DFT results

Task: estimate the TASK result for a Si dangling bond (backed by three Si, a centre of the Pb family) near the interface of SiO2 on Si(110) (model 2) (2.2 Å into the Si from interface 2) (remark: one site in one model; shallow levels aren't counted).
Answer: equilibrium charge state at EF = E_VBM of Si 0.00 e and defect charge state with the Fermi level at the Si conduction band edge -1 e